According to ωB97X-D3(BJ), gaseous VO(OMe)⁺ (doublet, cation of: methoxooxovanadium) has a zero-point energy of 1.228 eV, a lowest normal-mode frequency (harmonic) of 93 cm⁻¹ and a highest harmonic frequency ω_max of 3191 cm⁻¹.
At the r²SCAN with spin–orbit coupling + Boltzmann transport with a constant mean free path level, Y2Au2In (space group P4/mbm, #127) (r2SCAN structure) (remark: the same calculation in r2SCAN missed its lab check; the mean Hall coefficient's sign depends on the scattering that is assumed; so anisotropic that a polycrystal's value can lie far from the mean) shows a low-field Hall coefficient R0 for H ∥ a at T = 295 K of 0.941 ×10⁻¹⁰ m³/C, a low-field ordinary Hall coeff. (295 K, B ∥ c, n-type negative) of -6.72 ×10⁻¹⁰ m³/C and an ordinary Hall coefficient R0 in the weak-field limit at 295 K, averaged over directions (negative for electron-like carriers) of -1.61 ×10⁻¹⁰ m³/C.
According to B2GP-PLYP-D3(BJ)//ωB97X-D3(BJ), the gas-phase dissociative electron attachment e⁻ + HfCp2Br → HfCp2 + Br⁻ (remark: not checked against measurements; a ground state's spin is unsure) has a 0 K thermochemical threshold energy of 1.67 eV.
According to PBEsol at r²SCAN's lattice, the P(Si)-C(Si) complex in β-Si3N4 (charge +1, Cs symmetry) has a ⟨d(C–N)⟩ over 3 N neighbors of the defect C of 1.397 angstrom and a minimum P-N bond distance at the defect site of 1.557 angstrom.
According to r²SCAN+rVV10, rock salt AlN with Zn on 8.33% of the cation sites and Hf on 8.33% of the cation sites (stress-free, one quasi-random Al40Zn4Hf4N48 cell) has an average Bader charge of Al of 2.54 e, an average Bader charge of Hf of 2.41 e, an average Bader charge of Zn of 1.20 e and an average Bader charge of N of -2.42 e.
At the HSE06 ΔSCF on r²SCAN geometries level, a Ga atom (with a share of the trapped electrons; neighbours O at 1.82, 1.87 and 1.94 Å; nearest metal In at 2.57 Å; 2.69 Å from the defect) at an O vacancy holding one H (charge -1; as H on metal; the missing O was bonded to 1 In, 1 Ga and 2 Zn; nearest metals Zn at 1.9 Å, Zn at 2.1 Å, In at 2.7 Å, Ga at 2.7 Å and Zn at 3.1 Å) in InGaZnO4 with an amorphous structure (remark: not checked against measurements; a learned potential made the glass; metals trap two of the electrons, and in HSE06 such forms are almost never as stable as charge +1; without the cell's charged background, about 0.2 eV higher per unit of positive charge) shows a Ga 2p XPS binding energy shift vs. the mean over Ga atoms in the defect-free film of -0.70 eV.
According to HSE06, interstitial Ni in wurtzite GaN (space group P63mc) (net spin 2 μB at charge +2 and 1 μB at charge +1) has a transition level ε(+1/+2) measured from the VBM of 1.28 eV and a transition level ε(+1/+2) measured down from the CBM of 1.93 eV.
At the ωB97M-V/SMD//B3LYP-D4 level, Si-N bond breaking by H2O (NH3-assisted, aqueous, Si3N4 cluster model Si(NH2)3-N(SiH3)2) (3 further explicit waters, etchant at 1 mol/L, associative path) (remark: this method missed its lab check; the change with temperature is unreliable; ωB97M-V's Si-N barriers are far below those from measured etch rates) shows a ΔG‡ at 80 °C (maximum rise in G from the reactants or any prior minimum) of 89.6 kJ mol⁻¹ and a base-10 logarithm of the per-bond Eyring rate in s⁻¹ at 80 °C and an etchant concentration of 1 mol L⁻¹ of -0.4.
At the r2SCAN level, Ag substituted at the W position in non-crystalline WSi2 (mean over sites) (remark: not checked against measurements; a learned potential made the glass; some hops differ from the host atom's; sites were chosen for an easy hop of the host's atom) shows a solute–vacancy binding energy for an adjacent W vacancy (positive = attraction) of 0.64 eV.
At the rev-vdW-DF2//r²SCAN+rVV10 level, the reaction SiH4(g) → SiH3* + H* (dissociative adsorption; SiH3 goes to the Al atom and H to the N atom) at two top atoms that surface each other across a trough (bare Al and bare N) on AlN(10-10) clean surface (1.23 nm² cell) (remark: not checked against measurements) shows a precursor-state adsorption energy before reaction (negative = bound) of -0.48 eV and a ΔE_rxn from the separated reactants to the product of -1.46 eV.
At the optB88-vdW//r²SCAN+rVV10 level, the reaction Hf(OiPr)4 → C12H27HfO4* + H* (by C-H scission; Hf(OiPr)4 = tetraisopropoxohafnium) at a full inhibitor layer of acetylacetone (enol) (bound by Hacac → C5H7O2* + ½ H2; 2.7 per nm²) on bare Cu(111) (1.48 nm² cell) (remark: not checked against measurements; a product has no bond to the surface, and might desorb; the inhibitors move aside, over an unknown barrier) shows an energy of the adsorbed products relative to the separated reactants of -1.77 eV.
At the transition-state theory on r²SCAN+rVV10 level, the reaction [C4H9S]* + HfI4 → I* + [C4H9S]HfI3 at a full inhibitor layer of butanethiol (bound by BuSH → C4H9S* + ½ H2; 5.7 per nm²), less one molecule per cell, on bare Ru(0001) surface (1.57 nm² cell, gas at 10 Pa) (remark: not checked against measurements; a lower path may exist; from a constrained structure, not a true saddle; the top may be a constrained point on the way into the layer; with estimated vibrations) shows an Arrhenius activation energy at 250 °C, relative to the adsorbed state of 1.61 eV, a log10(ν / s⁻¹) of the reaction out of the adsorbed state at 250 °C of 12.7, a base-10 logarithm of the unimolecular rate constant from the adsorbed state in s⁻¹ at 250 °C of -2.7 and a lg of the reactive collision probability at the surface at 250 °C of -14.7.
At the r²SCAN-D4//ωB97X-D3(BJ) level, the gas-phase dissociative ionization e⁻ + MeSO3H → CH3SO2 + OH⁺ + 2 e⁻ (parent molecule: methanesulfonic acid) (remark: not checked against measurements) shows a 0 K thermochemical threshold energy of 16.53 eV.
At the r2SCAN level, an La atom inserted into amorphous SiO2 (charge +1, mean over cells) (remark: a learned potential made the glass) shows a Bader atomic charge of La at the migration starting point of 2.25 e, a M_tot (initial state of migration) of 0 μB, a La nearest-neighbor distance before migration of 2.11 angstrom and an initial-state strain energy of the glass matrix for migration of 8.89 eV.
At the r2SCAN level, an In atom (neighbours O at 2.15, 2.17, 2.18, 2.19 and 2.20 Å; nearest metal Ga at 3.06 Å; 4.1 Å from the defect) at an O vacancy (charge +1; the missing O was bonded to 1 In and 2 Ga; nearest metals In at 1.6 Å, Ga at 2.6 Å, Ga at 3.1 Å, Zn at 3.3 Å and Ga at 3.4 Å) in amorphous InGaZnO_x (In/Ga/Zn molar ratio 1/4/1) (remark: a learned potential made the glass; this form is never the stable one in HSE06) shows an integrated s spin density within the atom's PAW sphere of 0.004 electrons, a spin-up minus spin-down p occupancy of the atom's PAW sphere of 0.000 electrons and a d-orbital spin population in the atom's PAW sphere of 0.001 electrons.
At the ωB97M-V/C-PCM//B3LYP-D4 level, the wet-chemical oxidation of SiGe by aqueous peracetic acid as modeled at the Ge-H bond of the Ge(SiH3)F2-H cluster (3 further explicit waters, etchant at 1 mol/L, multistep oxidation) (remark: this method missed its lab check; the change with temperature is unreliable; probably too high, as this functional overestimates saddles with a long O-O bond; ωB97M-V's barriers for Ge and SiGe are far above those from measured etch rates) shows a base-10 logarithm of the per-bond Eyring rate in s⁻¹ at 80 °C and an etchant concentration of 1 mol L⁻¹ of -8.9.
According to r²SCAN+rVV10, the reaction O-Ru(EtCp)* + H2O + H2O → O-Ru(OH)* + EtCpH + H2O (co-reactant's ligand exchange; following O-H* + Ru(EtCp)(dmpd) → O-Ru(EtCp)* + Hdmpd; the grafted Ru is bonded to one O and one OH of the surface; dmpd = 2,4-dimethylpentadienyl) on α-cristobalite SiO2(101) terminated by 4.9 non-geminal single silanol groups per nm² (1.63 nm² cell) (remark: this method missed its lab check on barriers; a lower path may exist; a spin crossing wasn't calculated; other bonds change too) has an overall kinetic barrier for reaction and desorption (largest cumulative climb between any state and a later one) of 4.05 eV.
At the harmonic transition-state theory on r²SCAN+rVV10//rev-vdW-DF2 level, the reaction CCHCHCHCO* → CHCHCHC* + CO* on Rh(111) (remark: the same calculation in rev-vdW-DF2 missed its lab check on barriers; the slab's lower magnetic state isn't used) shows a log10(k1/s⁻¹), forward step, T = 200 °C of 6.0, a log10(k1/s⁻¹), forward step, T = 300 °C of 7.3, a log10(k1/s⁻¹), forward step, T = 400 °C of 8.3 and a log10 of the reverse rate constant in s⁻¹ at 300 °C, per site at unit coverages of -0.3.
At the PBE0-D3(BJ)//ωB97X-D3(BJ) level, the vapor-phase elimination of atomic Cl from Zn(SiCl3)Cl to give Zn(SiCl3) (remark: not checked against measurements) shows a BDE(0 K) of 4.39 eV.
According to scalar-relativistic r²SCAN, the isolated neutral Li–Al diatomic system (lowest electronic state found, relative to the separate atoms) (remark: not checked against measurements) has an interatomic potential at 0.05 Å of 8102.2 eV, an interatomic potential at 0.07 Å of 5201.9 eV, an interatomic potential at 0.1 Å of 3125.2 eV, an interatomic potential at 0.125 Å of 2205.5 eV, an interatomic potential at 0.15 Å of 1626.0 eV and an interatomic potential at 0.2 Å of 972.1 eV.
According to HSE06, an O vacancy in amorphous Ga-Zn oxide (Ga:Zn = 1:2) (mean over 4 sites with 2 Ga + 1 Zn around the O site) (remark: a learned potential made the glass; not checked against measurements; the RPA puts such levels lower in energy) has a transition level ε(0/+2) measured down from the CBM of 0.01 eV, a thermodynamic transition level ε(+2/0) measured downwards from the CBM, after any downhill hop in each charge state of 0.02 eV and a +2/0 thermodynamic charge-state transition level below the conduction band minimum, one site for both charges of 0.48 eV.
At the HSE06 on r²SCAN geometries level, an In atom (bonded to 6 O; 3.50 Å from the defect) at interstitial H (charge +1; as a hydroxyl; nearest metals Zn at 2.3 Å, In at 2.6 Å, In at 2.7 Å, In at 2.9 Å and In at 2.9 Å) in amorphous In-Ga-Zn oxide (In:Ga:Zn = 2:1:1) (remark: such values missed their lab check, which had only other elements; a learned potential made the glass) shows a nuclear quadrupole interaction constant C_Q(¹¹⁵In) of 284 MHz.
According to scalar-relativistic r²SCAN, the isolated neutral N–Cl diatomic system (lowest electronic state found, spin-unrestricted) has a ⟨S²⟩ value at R = 0.35 Å of 0.00, a ⟨S²⟩ value at R = 0.4 Å of 0.00, a ⟨S²⟩ value at R = 0.45 Å of 0.00, a ⟨S²⟩ value at R = 0.5 Å of 0.00, a ⟨S²⟩ value at R = 0.6 Å of 2.01 and a ⟨S²⟩ value at R = 0.7 Å of 2.01.
At the HSE06 level, the O(i)-H(i) complex in ordered Hf0.5Zr0.5O2 (space group Pc, #7) (an ordered alloy, in its lowest form at each charge) (remark: not checked against measurements) shows a defect level E(-1/-3) − Ev, hydrostatic strain with ΔV/V₀ = -1.5% of 4.235 eV, a defect level E(-1/-3) − Ev, hydrostatic strain with ΔV/V₀ = +1.5% of 4.208 eV, a defect level E(-1/-3) − Ev, (001) biaxial strain of -2% of 4.192 eV, a defect level E(-1/-3) − Ev, (001) biaxial strain of +2% of 4.222 eV, a defect level E(-1/-3) − Ev, uniaxially stressed along [100] to -1% strain of 4.169 eV and a defect level E(-1/-3) − Ev, uniaxially stressed along [100] to +1% strain of 4.266 eV.